First-principles data

Compound; Space group; System; Theory; Result; lab value
trigonal ordered ZnSe0.5Te0.5; P3m1, #156; -; HSEsol; calculated direct gap E_g,dir 1.262 eV; ZnSe0.5Te0.5 (alloy, F-43m): band gap = 2.12 eV
trigonal HfSi3C2Ge2; P3m1, #156; under 12 GPa pressure; SCAN; electronic density of states near the Fermi level (within about 0.2 eV) 0.237 states/eV per atom; -
WCo3; P63/mmc; on the lattice of WRu3; DFT-PBEsol; "electronic density of states near the Fermi level (within about 0.2 eV) 0.885 states/eV per atom; spin polarization around the Fermi energy -18.05 %; largest local magnetic moment (spin contribution) 0.528 μ_B"; -
tetragonal Al3As2Sb; I-4m2, #119; +1.5% [001] uniaxial strain, lateral dimensions fixed; DFT-PBE; average electron effective mass 0.10 m_0; -